Computed values

## Y2AuGa7 in P4mm
r²SCAN results
Y 4d PDOS at EF (states/eV/Y atom): 0.29
Au 5d PDOS at EF (states/eV/Au atom): 0.052
Ga 4s PDOS at EF (states/eV/Ga atom): 0.056
Ga 4p PDOS at EF (states/eV/Ga atom): 0.12

## AmWO₄ in C2/c
r2SCAN+U results
E_f: -2.70 eV/atom

## Li2Ge4O9 in Pca21
r²SCAN results
closest Ge–O contact distance: 1.73 Å
closest Li–O contact distance: 1.89 Å

## ScInCl₆ in C2
HSE06 results
theoretical lowest direct bandgap: 4.86 eV
theoretical band gap in the presence of spin-orbit coupling: 4.83 eV